DFT results

defect complex V_O + 2 F near the heterointerface of an amorphous SiO2 film on amorphous InGaZnO4, 1.6 Å into the amorphous SiO2 from interface 1 | HSE06 (remark: one site in one model; not checked against measurements) | E_bind (>0 if bound) with respect to 2 separate F_i at 3.8 Å inside a-SiO2, E_F at the a-InGaZnO4 mid-gap 3.28 eV | BE (positive if bound) vs. 2 separate interstitial F 3.8 Å into a-SiO2, E_F set at the a-InGaZnO4 CBM 3.28 eV